DFT results

When Ag substituting for Sb (3-fold site) in Sb2AsS2 in C2/m (1 in 12) is calculated with HSE06+D3(BJ), the calculated widest gap in the density of states around E_F is 0.235 eV and the calculated energy gap between occupied and unoccupied states is 0.235 eV.
We ran DD-r²SCANH on Pb substituting for Ge in Be2SnGeP4 in I-4 (1 in 4) and found that its calculated widest gap in the density of states around E_F is 1.380 eV and its calculated energy gap between occupied and unoccupied states is 1.380 eV.